DFT results

With rev-vdW-DF2, we obtain for CH3OH* → CH3* + OH* on C2H5-precovered Ru(0001) (5.9 C2H5/nm²) (slab area 1.02 × 10⁻¹⁴ cm² per cell) (remark: this method missed its lab check on clean surfaces' barriers; the program warned about an electronic state; a lower path, on which other bonds change too, may exist; it binds differently on the clean surface) an energy of the transition state less that on the clean surface, both relative to the gas of 0.98 eV.